Crystal & System & Method & Remark & +6/+5 trap level above the valence band edge of amorphous In$_2$O$_3$ [eV] \\
\hline
substitutional N on an O site with added F near the amorphous HfO$_2$/amorphous In$_2$O$_3$ interface & 2.3 Å from interface 1 on the amorphous In$_2$O$_3$ side & TASK & one site in one model; a metastable level in HSE06; the glass itself may hold the carrier; includes a wider rearrangement of the stack; an unsure charge correction; its depth differs with its charge; the same calculation in HSE06 missed its lab check & 0.67 \\